Computed values

Ti₅Te (Cmmm, orthorhombic) was studied in DFT-HSE06 (remark: doubtful: it includes the strain energy of another functional's geometry), where its E_f equals -0.23 eV atom⁻¹.
Li₃MgW₂Pd₁₈ (I4mm, tetragonal) was studied in DFT-HSE06, where its E_f equals -0.31 eV atom⁻¹.
YScN2 (Pmmm) was studied in SCAN, where its E_f equals -2.07 eV atom⁻¹.
Sc₃Co₂Zn (P4/mmm, tetragonal) was studied in DFT-r2SCAN, where its E_f equals -0.32 eV atom⁻¹.
Within TM, Si5Ge3Sn2 (Cm) (remark: doubtful: it includes the strain energy of another functional's geometry) is found to have an E_f of 0.07 eV atom⁻¹.
Cu₅Pd₃Sn₃ (Cm, monoclinic) was studied in DFT-PBEsol, where its E_f equals -0.23 eV atom⁻¹.
La₆ZnIn (I4/mmm, tetragonal) was studied in DFT-PBEsol, where its E_f equals -0.18 eV atom⁻¹.
Within PET-OMat-S (machine-learned potential), Zr₂PdGa (P4/mmm, tetragonal) is found to have an E_f of -0.57 eV atom⁻¹.
Zr₁₀ZnCdPb₆ (P-31m, trigonal) was studied in PET-MAD-S 1.6 (machine-learned potential), where its E_f equals -0.41 eV atom⁻¹.
Within DFT-PBEsol, YLu₃Zn₄P₄O₄ (Pm, monoclinic) is found to have an E_f of -1.89 eV atom⁻¹.
SrCaSe2S2 (Pnc2) was studied in vdW-DF-cx, where its E_f equals -1.59 eV atom⁻¹.
CdHg2Zn2Te5 (C2) was studied in DFT-PBEsol, where its E_f equals -0.29 eV atom⁻¹.
A two-dimensional crystal of BiTe₂Br₄ (P-1, triclinic) (1 ML) was studied in r²SCAN+rVV10, where its E_f equals -0.60 eV atom⁻¹.
RbKScSbTe₄ (P2/m, monoclinic) was studied in mBEEF, where its E_f equals -1.01 eV atom⁻¹.
Zr₈CrFe₂Pt (C222, orthorhombic) was studied in DFT-PBEsol, where its E_f equals -0.23 eV atom⁻¹.
Within DFT-r2SCAN, RhAl3 (P63/mmc) is found to have an E_f of -0.70 eV atom⁻¹.